* CoCuAl2 in P4/mmm: PW91 average DOS within approximately ±0.2 eV of the Fermi level 0.376 states/eV per atom, average electron speed at the Fermi level 5.668 10⁵ m/s, spin polarisation of the electronic states near the Fermi level 1.97 %, largest local magnetic moment (spin contribution) 0.503 Bohr magnetons
* GeSb2Se4 in #166: GGA-PBEsol (remark: doubtful) average DOS within approximately ±0.2 eV of the Fermi level 0.292 states/eV per atom
* CdTe in #194: RPBE+D3 average DOS within approximately ±0.2 eV of the Fermi level 0.177 states/eV per atom, average electron speed at the Fermi level 4.633 10⁵ m/s
* KScRu2O6 in #38, in the unit cell of KScHf2O6: GGA-PBE average DOS within approximately ±0.2 eV of the Fermi level 0.613 states/eV per atom, spin polarisation of the electronic states near the Fermi level 5.74 %, largest local magnetic moment (spin contribution) 1.031 Bohr magnetons
* TiVGe2Si2 in C2, +1.2% shear strain between [010] and [100]: DFT-LDA average DOS within approximately ±0.2 eV of the Fermi level 0.362 states/eV per atom
* HfMoN2 in #164, +2% (0001) biaxial strain: DFT-LDA average DOS within approximately ±0.2 eV of the Fermi level 0.316 states/eV per atom, average electron speed at the Fermi level 3.749 10⁵ m/s, mean in-plane normal stress in the tension-positive convention 10.90 GPa
* Mn3Cu3Sn2 in #99: GGA-PBEsol average DOS within approximately ±0.2 eV of the Fermi level 0.668 states/eV per atom, spin polarisation of the electronic states near the Fermi level -18.20 %, largest local magnetic moment (spin contribution) 2.823 Bohr magnetons
* Cu3Sn in #59: GGA-PBE average DOS within approximately ±0.2 eV of the Fermi level 0.282 states/eV per atom
* Sr2TiRuO6 in #87: GGA-PBE average DOS within approximately ±0.2 eV of the Fermi level 0.594 states/eV per atom
* FePd in Pm-3m: GGA-PBEsol (remark: not the ground state) average DOS within approximately ±0.2 eV of the Fermi level 1.443 states/eV per atom, average electron speed at the Fermi level 2.828 10⁵ m/s, spin polarisation of the electronic states near the Fermi level -83.50 %, largest local magnetic moment (spin contribution) 3.063 Bohr magnetons, E − E(CuPt-type) 67.88 meV per atom; vs lab value: FePd (CuAuI type, P4/mmm): ordered moment 2.85 μB (for Fe)
* CuHgZnO3 in #8, at 8 GPa: RPBE average DOS within approximately ±0.2 eV of the Fermi level 0.283 states/eV per atom
* L12 Pt3Ga, in the unit cell of Pt3Al: GGA-PBE average DOS within approximately ±0.2 eV of the Fermi level 0.682 states/eV per atom, average electron speed at the Fermi level 3.422 10⁵ m/s, G_Hill 84.65 GPa, Young's modulus (Voigt–Reuss–Hill average) 226.8 GPa, elastic stiffness coefficient c11 320.0 GPa, elastic stiffness coefficient c12 193.0 GPa
* SrSnBi2 in #139, ε = +1.6% along [110], all other strain components zero: BLYP (remark: doubtful: it relaxed to a cell whose proportions differ from the given one's by over 8%) average DOS within approximately ±0.2 eV of the Fermi level 0.431 states/eV per atom, strain energy 1.137 meV per atom, uniaxial normal stress (compression negative) 0.588 GPa
* Al3V2As3 in #155, in the unit cell of In3V2As3: GGA-PBEsol average DOS within approximately ±0.2 eV of the Fermi level 0.560 states/eV per atom, spin polarisation of the electronic states near the Fermi level 30.18 %, largest local magnetic moment (spin contribution) 1.906 Bohr magnetons
* FeMnPdNi in #47, in the unit cell of FePtPdNi: GGA-PBE average DOS within approximately ±0.2 eV of the Fermi level 1.014 states/eV per atom, average electron speed at the Fermi level 3.229 10⁵ m/s, spin polarisation of the electronic states near the Fermi level -59.43 %, largest local magnetic moment (spin contribution) 3.536 Bohr magnetons
* LiAuSn in #194: WC average DOS within approximately ±0.2 eV of the Fermi level 0.281 states/eV per atom